Simulation summary

According to rev-vdW-DF2, the reaction Mo((CH3)3CN)2(N(CH3)2)2* → Mo(CH3C(CH2)(CH3)N)((CH3)3CN)(N(CH3)2)2* + H* on Mo(321) precovered with 1.8 (CH3)3CN per nm² (1.67 nm² cell) (remark: this method missed its lab check on clean surfaces' barriers) has a saddle-point energy with respect to the gaseous reactant of -3.11 eV and a transition-state energy relative to that on the clean surface, both referenced to the gas phase of 0.97 eV.

According to a mean-field microkinetic model on optB88-vdW//rev-vdW-DF2 (worse than guessing on published processes), the three-step Ni(CO)4/Al(N(CH3)2)3/H2 thermal ALD process for NiAl on Al-terminated NiAl(100) (doses: 10 Pa for 2 s then 100 Pa for 10 s then 100 Pa for 10 s, with 5 s purges) (remark: this model missed its lab check; growth from the precursor alone may be false; the model has no sink for the precursor's carbon, so any that stays limits growth; saturation is unsure, as dense layers rebuild the surface; unlimited, CVD-like growth from an endless supply of gas, with solid C favoured; the precursor alone deposits more if its residues can form a compound; not yet steady) has a net Al deposition per ALD cycle at 200 °C of 0.72 atoms/nm² and a net Ni deposition per ALD cycle at 200 °C of 0.69 atoms/nm².

At the ωB97M-V//ωB97X-D3(BJ) level, gaseous P(OH)(OiPr) (name: hydroxo(isopropoxo)phosphorus) (remark: not checked against measurements) shows an adiabatic ionization energy (AIE) of 6.37 eV.

According to PBEsol ΔSCF on r²SCAN+rVV10 geometries, a C atom (in C5H7O2; bonded to 2 O and 2 C) of reacted acetylacetone (enol) (split into C5H7O2 (on C) and H (on C)) on symmetrically dimerized bare diamond(100)(2×1) surface (coverage 0.99 per nm²) (remark: other products may be lower) has a C 1s BE (vs. E_vac of the adsorbate-free surface, one-point calibration to experiment) of 293.17 eV and a C 1s chemical shift referenced to the substrate's own C 1s line of 2.11 eV.

According to HSE06, Ti replacing Zr neighboring N replacing O (Ti_Zr–N_O) in monoclinic ZrO2 (charge +2, spin 1/2, on the O site with 3 Zr at a mean 2.09 Å, about C1 symmetry, nucleus: Zr with 7 O at 2.07 to 2.28 Å, 3.12 Å from the atom with the most spin) (remark: not checked against measurements) has a quadrupole interaction constant eQV_zz/h for zirconium-91 of -41.5 MHz and a η_Q of 0.12.

According to harmonic transition-state theory on optB88-vdW//rev-vdW-DF2, the reaction Zr(N(CH3)2)* → Zr(CH3NCH2)* + H* on Al-terminated D023-ZrAl3(110) (remark: the same calculation in rev-vdW-DF2 missed its lab check on barriers; the barrier may be too low, as DFT didn't follow the whole path) has a base-10 logarithm of the forward reaction rate constant in s⁻¹ at 200 °C of 4.1, a base-10 logarithm of the forward reaction rate constant in s⁻¹ at 300 °C of 5.4, a base-10 logarithm of the forward reaction rate constant in s⁻¹ at 400 °C of 6.4 and a log10 of the site-normalized backward rate constant in s⁻¹ at unit coverages, 300 °C of 7.8.

According to LAK + Landauer transport, C at the Σ3(111)[1-10] coherent twin boundary in fcc Rh (interstitial, 5.33 solute atoms per nm²) (remark: the same calculation in r2SCAN missed its lab check on pure metals' clean boundaries; the solute hardly binds there; the solute's site lies off the boundary plane; may not be converged) has an additional specific resistance due to the solute of 0.172 fΩ m², a resistance-area product of 0.240 fΩ m², a mean reflection coefficient for electrons of 34.9 % and a Landauer conductance per unit area of 1.454 ×10¹⁵ S/m².

At the r²SCAN+rVV10 level, the band of the rock of CH3 bonded to Si (mixed with the antisymmetric Si-C stretch of CH3 bonded to Si; the 2nd highest in wavenumber of 3 such; 2 modes per cell) at the reacting site after the step N-H* + SiMe3(NMe2) → N-SiMe3* + HNMe2 on aminated monoclinic HfO2(001), with 3.8 bridging NH2 and 3.8 bridging OH per nm² (1.1 nm² cell) (remark: not checked against measurements; the product may have lower forms) shows an infrared intensity per cell for polarization perpendicular to the surface of 0.8 km/mol.

According to G0W0@ωB97X-D3(BJ)//ωB97X-D3(BJ), gaseous SiF3(SH) (name: trifluoro(sulfanyl)silane) has a binding energy of occupied level 7 counted down from the HOMO, degenerate levels counted once of 17.1 eV, a binding energy of occupied level 8 counted down from the HOMO, degenerate levels counted once of 17.8 eV and a binding energy of occupied level 9 counted down from the HOMO, degenerate levels counted once of 18.6 eV.

According to harmonic transition-state theory on RPBE//rev-vdW-DF2, the reaction HCOOH* → HCO* + OH* on Ru(0001) precovered with 1.3 cod per nm² (1.59 nm² cell, cod: 1,5-cyclooctadiene) has a base-10 logarithm of the forward reaction rate constant in s⁻¹ at 200 °C of 7.3, a base-10 logarithm of the forward reaction rate constant in s⁻¹ at 300 °C of 8.2, a base-10 logarithm of the forward reaction rate constant in s⁻¹ at 400 °C of 8.8 and a log10 of the site-normalized backward rate constant in s⁻¹ at unit coverages, 300 °C of 7.3.

At the HSE06 on r²SCAN+rVV10 geometries level, planar-constrained hexagonal h-Zn0.67Mg0.33O doped with La on 8.33% of cation sites and charge-balanced by 4.17% cation vacancies (stress-free, one quasi-random Zn26Mg16La4O48 cell) (remark: not checked against measurements) shows a ΔE_v relative to wurtzite (anion alignment) of 0.35 eV and a conduction band minimum relative to that of the wurtzite phase, anion-aligned of 0.04 eV.

At the r²SCAN+rVV10 level, an isolated slab with 8 metal-atom layers built from bulk P42/nmc Hf0.5Zr0.5O2 in the (112) orientation (indexed on a 3.6 × 3.6 × 5.2 Å cell, Hf and Zr in alternate planes, with 1 × (O replaced by 2 Cl) on each face per 37 Å² cell) (remark: not checked against measurements; it may have no barrier to the lower form; only metastable) shows a mean bond length of Cl bound to 1 cation (at the face with the higher vacuum level) of 2.41 Å, a mean Bader charge of Cl bound to 1 cation (at the face with the higher vacuum level) of -0.65 e, an average bond length of 3-fold coordinated O at the surface with the higher vacuum level of 2.10 Å and a mean Bader charge on O atoms coordinated to 3 cations on the higher-vacuum-level face of -1.30 e.

According to ωB97M-V//ωB97X-D3(BJ), the reactant-side complex (gas-phase protolysis, Pt(OH)Cl(CO)2 + H2O → Pt(OH)2(CO)2 + HCl) (singlet) (remark: not checked against measurements) has an enthalpy at 298 K with respect to the infinitely separated reactants of -33.0 kJ/mol.

According to HISS, interstitial H in amorphous In-Hf-Zn oxide (In:Hf:Zn = 3:1:2) (mean over sites) (remark: a learned potential made the glass; not checked against measurements; some of its traps are shallow in r2SCAN, and may ionise in a larger cell) has an energy of a hydroxyl group with two neighbouring trapped electrons, referenced to the hydride (net charge -1) of -0.20 eV.

At the r²SCAN on r²SCAN+rVV10 geometries level, HfS2 in space group P-3m1 doped to 6.2×10²⁰ cm⁻³ with As on the S sublattice (2.08% of sites) (bulk layered crystal, periodic array of neutral dopants, at the undoped r2SCAN+rVV10 lattice, no spin-orbit coupling) (remark: not checked against measurements) shows a mag. moment/dopant of 1 μ_B, a local spin moment m_As of 0.28 μ_B and a contribution of As's neighbours to the magnetic moment of 0.05 μ_B.

According to HSE06, C on O's site with added H near the interface of amorphous HfO2 on amorphous In2O3 (6.4 Å into the amorphous In2O3 from interface 1) (remark: one site in one model; includes a wider rearrangement of the stack; an unsure charge correction; its depth differs with its charge; not checked against measurements) has an energy change on passivation, atoms exchanged with H2 molecules, Fermi level at midgap of amorphous In2O3 (negative if exothermic) of -2.31 eV.

At the HSE06 level, an O vacancy holding one H in amorphous In2O3 (in cells of 150 atoms) (mean over sites) (remark: a learned potential made the glass; not checked against measurements; the RPA puts such levels lower in energy; leaves out sites that trap nothing, so probably too deep for the whole film; some of its traps are shallow in r2SCAN, and may ionise in a larger cell) shows a transition level (1+/1−) below E_c of -1.36 eV and a position of the +1/-1 charge-state transition below the conduction band bottom, once each charge state has taken any downhill hop of -1.50 eV.

At the HSE06 on r²SCAN geometries level, an In atom (neighbours O at 2.11, 2.14, 2.20, 2.21 and 2.39 Å; H at 1.85 Å; nearest metal Ga at 3.23 Å; 1.85 Å from the defect) at an O vacancy holding two H (charge 0; as two H on metals; the missing O was bonded to 3 In and 1 Ga; nearest metals Ga at 2.1 Å, In at 2.2 Å, In at 2.2 Å, In at 2.3 Å and In at 3.6 Å) in amorphous indium-gallium oxide (3:1 In:Ga) (remark: such values missed their lab check, which had only other elements; a learned potential made the glass) shows a quadrupole coupling constant C_Q of ¹¹⁵In of 201 MHz and an asymmetry parameter η of the electric field gradient tensor of 0.77.

At the r²SCAN+rVV10 level, a gain peak (mostly the torsion of OH bonded to Si) in the infrared difference spectrum (after less before, reacting groups only, field normal to the surface, 20 cm-1 line width) of the step O-SiMe3* + AlMe2(OiPr) → O-AlMe(OiPr)* + SiMe4 (earlier: SiMe3(NMe2) binds at O-H and loses NMe2 as HNMe2) on alpha-cristobalite SiO2 (101) surface carrying 4.9 × 10¹⁴ single silanols/cm² (1.6 nm² cell) (remark: not checked against measurements; the product may have lower forms) shows a per-cell gain in infrared absorption intensity, given as that of one equally tall line of 85 km/mol.

At the r²SCAN-D4//ωB97X-D3(BJ) level, the exchange reaction ScCl3(g) + GeH4(g) → ScHCl2(g) + GeH3Cl(g) (remark: not checked against measurements) shows a heat of reaction ΔH at 298 K of 163.9 kJ/mol.

According to optB88-vdW//rev-vdW-DF2, Al(CH3CH(CH2)CH3)2Cp adsorbed on Al/Cu-terminated η2-CuAl(001) (axes b < c < a) (remark: the same calculation in rev-vdW-DF2 missed its lab check; an adsorbate's ring lies on the surface, and has nearly left its metal) has an energy of formation from gaseous Al(CH3CH(CH2)CH3)2Cp of -1.94 eV and an E_form (ref. Al(s), CH4(g), H2(g)) of 8.72 eV.

At the RPBE on r²SCAN geometries level, La replacing Nb (La_Nb) in NbAl3 in I4/mmm (remark: not checked against measurements) shows a La impurity formation energy, referenced to bulk La and bulk Nb of 2.70 eV.

According to r2SCAN, an In atom dissolved interstitially in amorphous TiN (relaxed from the largest voids, mean over sites) (remark: a learned potential made the glass) has a net Bader charge on In at the saddle point of the lowest-barrier jump of -0.11 e.

According to HISS, a Ga vacancy near the interface of Si3N4 on the polar faces of Al0.25Ga0.75N (0.7 Å into the Al0.25Ga0.75N from interface 1, the metal face, (0001), of Al0.25Ga0.75N against Si3N4, at a site bonded to 4 N) (remark: one site in one model; a metastable level in HSE06; includes a wider rearrangement of the stack; not converged with the cell's size; the same calculation in HSE06 missed its lab check) has a thermodynamic charge-state transition energy (+3/+2) from the valence band top of Al0.25Ga0.75N of 1.50 eV.

According to DD-PBE0 on HSE06 geometries, Zr on Al's site next to interstitial N in wurtzite AlN in P63mc (charge -1, spin 1/2, about C1 symmetry, nucleus: Al with 5 N at 1.93 to 2.01 Å, 3.76 Å from the atom with the most spin) (remark: this charge is never the stable one; the isotropic part lacks core polarization) has an isotropic component of the aluminum-27 hyperfine interaction of 8.47 MHz and a b(²⁷Al) = (A_∥ − A_iso)/2 of 4.71 MHz.

According to HISS, Ti replacing La (Ti_La) in A-type La2O3 (net spin 1 μB at charge +2 and 0 μB at charge +1) (remark: such values missed their lab check) has a reorganisation energy λ for q = +2, starting at the q = +1 equilibrium geometry of 1.14 eV, a Huang–Rhys factor for lattice relaxation after the charge-state change +1 → +2, evaluated in charge state +2 of 40, a ħΩ (charge +2, +2/+1 configuration coordinate) of 24 meV, a reorganisation energy λ for q = +1, starting at the q = +2 equilibrium geometry of 1.23 eV, a Huang–Rhys factor for lattice relaxation after the charge-state change +2 → +1, evaluated in charge state +1 of 40 and a ħΩ (charge +1, +2/+1 configuration coordinate) of 26 meV.

At the r2SCAN level, an O atom (bonded to 1 In and 2 Zn; 3.69 Å from the defect) at an O vacancy with one H 3.2 Å away (charge -1; as H on metal; the missing O was bonded to 2 In, 1 Ga and 1 Zn; the metals nearest to the vacant site are Ga at 1.5 Å, In at 1.9 Å, In at 2.1 Å, Ga at 3.7 Å and In at 3.8 Å) in amorphous oxide with a metal composition of In:Ga:Zn = 4:1:1 (remark: such values missed their lab check; a learned potential made the glass; it may ionize in a larger cell; metals trap two of the electrons, and in HSE06 such forms are almost never as stable as charge +1; includes a lasting rearrangement of the glass) shows an oxygen-17 quadrupolar coupling C_Q of 4.69 MHz and an asymmetry parameter η of the electric field gradient tensor of 0.18.

According to ωB97M-V/SMD//B3LYP-D4, the intermediate in the aqueous cleavage of the Si-O bond of Si(OH)2F-OH by H2PO4⁻ (3 further explicit waters, etchant at 1 mol/L, associative path; at this point: adduct) has a Si-O Wiberg bond order (bond to the leaving group) of 0.66, a q_IAO(central Si) of 1.91 e and an IAO partial charge of the leaving oxygen atom of -0.88 e.

At the r²SCAN+rVV10 level, GaN(10-10) with a 1:1 F:Ga and 1:1 H:N top-layer termination, after HF adsorption of 4.1 nm⁻² (0.99 nm² cell) (remark: a rebuilt layer, which a real surface needn't reach) shows a broken backbonds per supercell of 5.

At the r2SCAN level, an O atom (bonded to 2 Ga and 2 Zn; 2.93 Å from the defect) at interstitial H (charge +1; as a hydroxyl; nearest metals Zn at 2.5 Å, Ga at 2.5 Å, Ga at 2.6 Å, Zn at 2.6 Å and Ga at 2.7 Å) in amorphous oxide with a metal composition of In:Ga:Zn = 1:4:1 (remark: such values missed their lab check; a learned potential made the glass) shows an oxygen-17 quadrupolar coupling C_Q of 3.24 MHz and an asymmetry parameter η of the electric field gradient tensor of 0.73.

According to r2SCAN, Ge (Fd-3m) with Mn on 1.56% of the Ge sites (6.8×10²⁰ cm⁻³) (periodic array of neutral dopants, at the undoped r2SCAN lattice, no spin-orbit coupling, conduction band edge taken at L) (remark: not checked against measurements; its carriers are neither clearly free nor bound; the valence band edge is ill-defined) has a dopant-induced shift ΔE of the lowest-lying sublevel of the majority-spin valence-band edge of -0.504 eV, a majority-spin VB edge spectral weight in the lowest split component of 34 %, a shift due to doping of the second-lowest majority-spin level arising from the splitting of the valence band maximum (VBM) of 0.451 eV and a majority-spin spectral weight carried by the second-lowest level arising from the splitting of the valence band maximum (VBM) of 59 %.

At the r²SCAN on rescaled PBEsol geometries level, a freestanding 0.79 nm thick membrane with (0001) surface orientation, made of Co in P63/mmc (4 atomic layers, with 9.6 F atoms/nm² adsorbed in an ordered layer on the top face, 300 K, current along [11-20]) (remark: not checked against measurements; a lower magnetic state may have been missed) shows a ballistic conductance per width G/W at -0.2 eV relative to the Fermi level of 9.01 G₀/nm, a ballistic conductance per width G/W at -0.1 eV relative to the Fermi level of 8.68 G₀/nm, a ballistic conductance per width G/W at +0.1 eV relative to the Fermi level of 7.84 G₀/nm and a ballistic conductance per width G/W at +0.2 eV relative to the Fermi level of 8.46 G₀/nm.